DFT results

[r²SCAN] amorphous In-Ga-Zn-O (In:Ga:Zn = 3:1:2), O atom (neighbours Zn at 1.94 Å (which has 4 O), In at 2.16 Å (7 O), In at 2.20 Å (6 O), In at 2.20 Å (7 O); 3.12 Å from the defect) at an O vacancy holding one H (charge +1; as H on metal; the missing O was bonded to 2 In, 1 Ga and 1 Zn; nearest metals Zn at 1.8 Å, In at 2.0 Å, In at 2.1 Å, Ga at 2.8 Å and Ga at 3.5 Å) (remark: such values missed their lab check; a learned potential made the glass): nuclear quadrupole coupling constant C_Q of ¹⁷O = 1.23 MHz, asymmetry ηQ of the quadrupole coupling tensor = 0.46
[r²SCAN] amorphous In-Ga-Zn oxide (In:Ga:Zn = 5:1:6), O atom (bonded to 2 In and 2 Zn; 3.09 Å from the defect) at an O vacancy (charge 0; the missing O was bonded to 2 In and 2 Zn; nearest metals Zn at 2.1 Å, In at 2.3 Å, Zn at 2.3 Å, In at 2.5 Å and Zn at 2.9 Å) (remark: such values missed their lab check; a learned potential made the glass; it may ionize in a larger cell): nuclear quadrupole coupling constant C_Q of ¹⁷O = -3.18 MHz, asymmetry ηQ of the quadrupole coupling tensor = 0.51